Calculated properties

| Compound | Method | Remark | Adatom migration barrier for hopping in the most favourable direction [eV] |
|---|---|---|---|
| isolated Ir adatom on monolayer WSe2 under 3% biaxial tensile strain | r²SCAN+rVV10 | this method missed its lab check on barriers | 1.277 |
| isolated Hf adatom on clean β-Si3N4(0001) | HSE06//r²SCAN+rVV10 | the same calculation in r2SCAN+rVV10 missed its lab check on barriers; the adatom is metastable, as it's lower once it enters or rearranges the surface; it may sink or react before it hops; the surface is metastable, as it has a lower form | 2.676 |
| V monomer on Pt(111) | r²SCAN+rVV10 | this method missed its lab check on barriers; functionals disagree on its spin | 0.212 |
| a single Cu adatom on monolayer 1T-HfSe2 | PBEsol | the same calculation in r2SCAN+rVV10 missed its lab check on barriers | 0.688 |